DFT results

We ran HSE06 on LaMnSbO in P4/nmm and found that its computed bandgap is 1.22 eV. When Pb2Bi in P-3m1 is calculated with r2SCAN, the density ρ is 11.02 g/cm³, the energy above the convex hull of competing phases is 83 meV per atom, the energy of cohesion is 2.56 eV per atom and the total density of states (TDOS) at E_F is 0.54 per eV per atom. When ZnCo2O4 in Fd-3m is calculated with r2SCAN, the density ρ is 6.27 g/cm³, the energy above the convex hull of competing phases is -58 meV per atom and the energy of cohesion is 4.68 eV per atom. We ran r2SCAN on magnesium gallium oxide (Mg5Ga6O14) in Pmma and found that its net spin moment is 0.00 Bohr magnetons per atom. We ran r2SCAN+rVV10 on KSiB3 in R-3m and found that its net spin moment is 0.00 Bohr magnetons per atom. We ran r2SCAN on ZnBeO2 in I-42d and found that its computed min. direct gap is 3.37 eV. When the Zn-Al compound Zn3Al in P-6m2 is calculated with r2SCAN, the V/N is 14.9 Å3/atom. When the (110) face of mercury cadmium zinc sulfide (HgCdZn2S4) in I-42m is calculated with r2SCAN, the surface energy is 0.43 J/m2. We ran r2SCAN+U on MgFe2O4 in Fd-3m and found that its maximum magnetic moment on an individual atom is 4.03 Bohr magnetons, its magnetization is 0.00 T and its energy of the lowest non-ferromagnetic order relative to the ferromagnetic state is -2 meV per magnetic atom. In experiments on it, the ordered moment is 3.89 μB (spinel, for Fe, Fe3+ on tetrahedral A site, 14 mol% Mg on A sites, neutron diffraction) and the saturation magnetisation is 0.138 T (magnesioferrite). When CuCdAuSiTe4 in Pc is calculated with perturbation theory (r2SCAN), the ε_∞ (AMSET input) is 11.0. We ran r2SCAN on magnesium tantalum oxide (MgTa2O4) in Pnnm and found that its bulk modulus is 187 GPa. We ran r2SCAN+rVV10 on Sr2B6O11 in P2/c and found that its frequency of the lowest-lying optic mode at the zone centre is 19 1/cm and its maximum zone-center phonon frequency with LO-TO splitting is 1608 1/cm. We ran HSE06 on Mo2CrB6P12 in P-62m and found that its formation energy is -0.40 eV per atom. When Sn5O6 in P21/c is calculated with HSE06+D3, the computed bandgap is 1.88 eV. When Ag3Cd3Ga11Te20 in R3 (temperature: 300) is calculated with r2SCAN+rVV10, the r2SCAN Boltzmann-transport lattice thermal conductivity κ_l along the best-conducting direction at 300 K is 0.42 W/mK, the direction-averaged phonon thermal conductivity of the isotopically pure crystal at 300 K from the Boltzmann transport equation with r2SCAN is 0.39 W/mK, the four-phonon contribution to the total scattering rate of heat-carrying phonons at 300 K (BTE, r2SCAN) is 18.9 %, the mean free path above which phonons carry half of the heat at 300 K (Boltzmann transport, r²SCAN) is 56.6 nm, the κ_L along a at 300 K (BTE, r2SCAN) is 0.38 W/mK and the phonon thermal conductivity along b at 300 K from r²SCAN Boltzmann transport calculations is 0.38 W/mK. When Ba2LaAgHf4O12 in Pm is calculated with r2SCAN, the V/N is 14.0 Å3/atom.